DFT results

| crystal | case | functional | remark | Al-I distance in the transition state (breaking bond) [Å] | net Bader charge on the adsorbate in the transition state [e] | zero-point correction to the forward barrier [eV] |
|---|---|---|---|---|---|---|
| the reaction AlI3* → AlI2* + I* on Al/Ni-terminated NiAl(110) precovered with 3.7 (Cp) per nm² | 1.64 nm² cell | rev-vdW-DF2 | the barrier may be too high, as the path starts above the reactants' lowest state; the saddle has no imaginary mode on a rigid slab | 4.50 | 0.06 | -0.01 |